Formula, Symmetry, Case, Functional, Remark, Result
MgCdPbHgSe4, No. 82, at 1.5 GPa, vdW-DF2, -, volume 32.8 Å³ per atom
TiTaCu5Pt, No. 25, -3.6% biaxial strain in the (001) plane, DFT-r2SCAN, doubtful, energy relative to the unstrained cell 27.13 meV/atom
HfZr3NbN5, No. 44, -, PET-OMat-S (machine-learned potential), -, volume 11.8 Å³ per atom
CdB2O4, I4/m, -1.2% uniaxial strain along [001], GW (G0W0@r2SCAN), -, calculated band gap 4.94 eV